crystal & system & theory & remark & electron affinity [eV] \\
\hline
lead dichloride & nanosheet & DFT (LDA) & - & 4.41 \\
SbScSeTe$_{2}$ & nanosheet & DFT-PBE & - & 4.72 \\
HfS$_{4}$Zr & nanosheet & DFT-PBE & - & 5.23 \\
MoO$_{6}$W & nanosheet, isotropic in-plane strain of -2% & rVV10 & doubtful & 7.80 \\
MoSSe & nanosheet & DFT-PBEsol & doubtful & 4.34 \\
gallium monotelluride & nanosheet, uniaxially strained in-plane by +1%, normal to a shortest lattice vector & hybrid DFT (HSE06) & - & 3.51 \\
In2SeS & sheet & HSE06@PBE & doubtful & 4.05 \\
SSeSn & nanosheet & DFT (LDA) & - & 5.64 \\
BiSbSe$_{3}$ & nanosheet & DFT-PBE & - & 5.01 \\
GeS$_{4}$Sn & nanosheet, lattice fixed to that of GeSnSe$_{4}$ & DFT-PBEsol & - & 5.81 \\
MoS$_{4}$W & nanosheet & DFT (r2SCAN) & - & 5.84 \\
GeBi2Te4 & sheet, +2% biaxial strain in its plane & optB88-vdW & doubtful & 4.81 \\
GeSe$_{4}$Sn & nanosheet, lattice fixed to that of ZrSnSe$_{4}$ & DFT-PBE & - & 5.77 \\
SSeW & nanosheet & HSE06@PBE & doubtful & 2.87 \\
tungsten(IV) selenide & nanosheet & DFT (r2SCAN) & doubtful: the k-points may have missed a band edge, or a crossing of bands & 5.06 \\
cadmium dibromide & nanosheet, lattice fixed to that of CdCl$_{2}$ & DFT-PBE & - & 3.82 \\